Computed values

According to LDA, Cd2SrK2O4(0 1 0) (C2/m) (3.7 Å thin film) has an ionization potential of 3.61 eV.
According to optPBE-vdW, the Ag_Pt defect (site 2 of 3) in Pt3Si (C2/m) (substituted fraction x = 1/24) (remark: doubtful: it includes the strain energy of another functional's geometry) has a substitution energy of 0.93 eV.
At the r²SCAN+SOC level, Al2Ga3P2Sb3 (R3m) (remark: doubtful: it includes the strain energy of another functional's geometry) shows a formation energy of -0.32 eV per atom.
At the HSE06 level, Zn3Au4Y(10-10) (R-3m) (6.4 Å thin film) shows a density of states within about 0.2 eV of the Fermi level of 0.342 states/eV per atom.